PBEsol + Landauer transport run on the (22-45) twin boundary in WC-type TaN (remark: the same calculation in r2SCAN missed its lab check on pure metals' clean boundaries; a lower structure may exist; sensitive to the cell, as the crystal has few channels; its magnetic state is unsure) finished: specific resistance of one spin channel alone (spin up) = 120 fΩ m², specific resistance of one spin channel alone (spin down) = 120 fΩ m²
HSE06 on r²SCAN geometries run on amorphous GaZnO_x (Ga/Zn = 1/1), O atom (bonded to 1 Ga and 2 Zn; 3.42 Å from the defect) at an O vacancy (charge +2; the missing O was bonded to 1 Ga and 2 Zn; nearest metals Ga at 2.3 Å, Zn at 2.4 Å, Zn at 2.9 Å, Ga at 2.9 Å and Ga at 3.1 Å) (remark: such values missed their lab check; a learned potential made the glass) finished: quadrupole coupling C_Q of ¹⁷O = 5.24 MHz